## rhombohedral GaPO₄ [R3̄]
DFT-r2SCAN results
2p orbital population per O atom (occupied states): 5.0
normalized first moment of the occupied O 2p projected density of states about the VBM: -2.41 eV

## orthorhombic Ti₄Mn₃Ru [Pmmm]
DFT-r2SCAN results
3d orbital population per Ti atom (occupied states): 2.9
mean energy of the filled titanium 3d states measured from the Fermi level: -1.91 eV
3d orbital population per Mn atom (occupied states): 5.9
mean energy of the filled manganese 3d states measured from the Fermi level: -1.92 eV
4d orbital population per Ru atom (occupied states): 7.4
mean energy of the filled ruthenium 4d states measured from the Fermi level: -2.87 eV

## Y3Ir2PdSn3 [P-62m]
DFT-r2SCAN results
5s orbital population per Sn atom (occupied states): 1.3
mean energy of the filled tin 5s states measured from the Fermi level: -7.99 eV
5p orbital population per Sn atom (occupied states): 2.8
mean energy of the filled tin 5p states measured from the Fermi level: -3.07 eV

## orthorhombic Sr₃Cu₂Ga₉ [Immm]
DFT-r2SCAN results
3d orbital population per Cu atom (occupied states): 9.7
mean energy of the filled copper 3d states measured from the Fermi level: -3.18 eV
4s orbital population per Ga atom (occupied states): 1.2
mean energy of the filled gallium 4s states measured from the Fermi level: -6.48 eV
4p orbital population per Ga atom (occupied states): 2.4
mean energy of the filled gallium 4p states measured from the Fermi level: -3.00 eV

## AgMnTe2 [P21/m]
r2SCAN+rVV10 results
5p orbital population per Te atom (occupied states): 4.7
mean energy of the filled tellurium 5p states measured from the Fermi level: -2.95 eV

## orthorhombic Sn₂IF₃ [Cmcm]
DFT-r2SCAN results
5s orbital population per Sn atom (occupied states): 1.8
normalized first moment of the occupied Sn 5s projected density of states about the VBM: -4.41 eV
5p orbital population per Sn atom (occupied states): 1.0
normalized first moment of the occupied Sn 5p projected density of states about the VBM: -4.07 eV
5p orbital population per I atom (occupied states): 5.4
normalized first moment of the occupied I 5p projected density of states about the VBM: -1.25 eV

## In4IBrCl2 [P2/m]
r2SCAN+rVV10 results
5s orbital population per In atom (occupied states): 1.8
normalized first moment of the occupied In 5s projected density of states about the VBM: -3.22 eV
5p orbital population per In atom (occupied states): 0.9
5p orbital population per I atom (occupied states): 5.1
normalized first moment of the occupied I 5p projected density of states about the VBM: -2.80 eV
4p orbital population per Br atom (occupied states): 5.3

## monoclinic NaLa₂AgSe₄ [P2/m]
r2SCAN+rVV10 results
4d orbital population per Ag atom (occupied states): 9.9
normalized first moment of the occupied Ag 4d projected density of states about the VBM: -2.86 eV
5d orbital population per La atom (occupied states): 1.8
4f orbital population per La atom (occupied states): 0.2
normalized first moment of the occupied La 4f projected density of states about the VBM: -1.18 eV
4p orbital population per Se atom (occupied states): 4.8

## Ca2Pt4Ga3Al [P-4m2]
DFT-r2SCAN results
5d orbital population per Pt atom (occupied states): 9.1
mean energy of the filled platinum 5d states measured from the Fermi level: -3.79 eV
4s orbital population per Ga atom (occupied states): 1.3
mean energy of the filled gallium 4s states measured from the Fermi level: -6.94 eV
4p orbital population per Ga atom (occupied states): 2.4
mean energy of the filled gallium 4p states measured from the Fermi level: -3.57 eV

## monoclinic C₂H₆O₆P₂Pu [P2₁/c]
r2SCAN+rVV10 results
6d orbital population per Pu atom (occupied states): 1.4
normalized first moment of the occupied Pu 6d projected density of states about the VBM: -4.29 eV
5f orbital population per Pu atom (occupied states): 4.7
normalized first moment of the occupied Pu 5f projected density of states about the VBM: -1.01 eV
1s orbital population per H atom (occupied states): 0.6
normalized first moment of the occupied H 1s projected density of states about the VBM: -4.63 eV

## hexagonal Hf₄GaC₂Te [P6̄m2]
DFT-r2SCAN results
5d orbital population per Hf atom (occupied states): 3.0
4s orbital population per Ga atom (occupied states): 1.2
mean energy of the filled gallium 4s states measured from the Fermi level: -5.95 eV
4p orbital population per Ga atom (occupied states): 2.2
mean energy of the filled gallium 4p states measured from the Fermi level: -2.09 eV
2p orbital population per C atom (occupied states): 3.3

## monoclinic BaCu(SeO₃)₂ [P2₁/c]
r2SCAN+U results
2p orbital population per O atom (occupied states): 5.0
normalized first moment of the occupied O 2p projected density of states about the VBM: -2.94 eV

## La3Pt6Ga2 [Im-3m]
DFT-r2SCAN results
4s orbital population per Ga atom (occupied states): 1.2
mean energy of the filled gallium 4s states measured from the Fermi level: -7.44 eV
4p orbital population per Ga atom (occupied states): 2.2
mean energy of the filled gallium 4p states measured from the Fermi level: -3.65 eV

## cubic Nb₆RhIr [Pm3̄]
DFT-r2SCAN results
4d orbital population per Nb atom (occupied states): 4.2
mean energy of the filled niobium 4d states measured from the Fermi level: -2.37 eV
4d orbital population per Rh atom (occupied states): 8.1
mean energy of the filled rhodium 4d states measured from the Fermi level: -3.26 eV
5d orbital population per Ir atom (occupied states): 7.8
mean energy of the filled iridium 5d states measured from the Fermi level: -3.58 eV

## orthorhombic Co₂FeF₈ [Fmm2]
r2SCAN+U results
3d orbital population per Co atom (occupied states): 6.9
normalized first moment of the occupied Co 3d projected density of states about the VBM: -3.74 eV
3d orbital population per Fe atom (occupied states): 5.5
normalized first moment of the occupied Fe 3d projected density of states about the VBM: -6.36 eV
2p orbital population per F atom (occupied states): 5.7
normalized first moment of the occupied F 2p projected density of states about the VBM: -3.58 eV

## orthorhombic K₅NbO₄Cl₂ [Amm2]
DFT-r2SCAN results
3p orbital population per Cl atom (occupied states): 5.8
normalized first moment of the occupied Cl 3p projected density of states about the VBM: -1.07 eV